Computed values

compound & symmetry & case & theory & vacuum work function [eV] \\
\hline
Mo2Ga5 & P4/mbm & (100) surface, 13.7 Å film & DFT-PBEsol & 4.6 \\
indium(III) telluride & #166 & 2D form, 1-layer & r²SCAN+rVV10 & 5.6 \\
hafnium tantalum niobium oxide HfTa2NbO8 & #44 & (010) facet, d_slab = 10.5 Å & DFT-r2SCAN & 3.3 \\
δ-AuSn & P63/mmc & (11-20) surface, 4.3 Å film & DFT-PBEsol & 4.1 \\
CaBi2 & Cmcm & (001) surface, 9.0 Å film & DFT (LDA) & 3.9 \\
intermetallic NiFe & #187 & (11-20) facet, d_slab = 8.6 Å & optB88-vdW & 4.0 \\
Ta2Nb2CN3 & #156 & (11-20) facet, d_slab = 7.5 Å & DFT-PBE & 4.2 \\
NbMoCN & #156 & (11-20) facet, d_slab = 7.3 Å & DFT-PBE & 3.7 \\
PtPdGeSi & #11 & (010) facet, d_slab = 5.4 Å & DFT-r2SCAN & 4.7 \\
intermetallic Ag2Cu2Al & #160 & (11-20) facet, d_slab = 8.4 Å & DFT-r2SCAN & 4.3 \\
zinc cadmium oxide ZnCdO2 & - & (110)-oriented slab, approximately 9 Å thick, {100} in cubic notation, with manganese replacing the outermost cadmium & DFT-r2SCAN & 4.0 \\
AuCuSn2 & Pnnm & (001) surface, 4.4 Å film & DFT-PBE & 4.3 \\